Within DFT-PBEsol, SbCr2AlO6 [R3] (remark: without LO-TO splitting) is found to have a top zone-centre optical mode of 624 1/cm.

A sheet of SnS2 (-1.2% biaxial strain in its plane) was studied in DFT (r2SCAN) (remark: without LO-TO splitting), where its top zone-centre optical mode equals 370 1/cm.

Ti5CrMn6 [Immm] was studied in MACE-MPA-0 (machine-learned potential) (remark: without LO-TO splitting), where its top zone-centre optical mode equals 282 1/cm.

HfZrPt2Pd4 [P4/mmm] was studied in DFT-PBEsol (remark: without LO-TO splitting), where its top zone-centre optical mode equals 204 1/cm.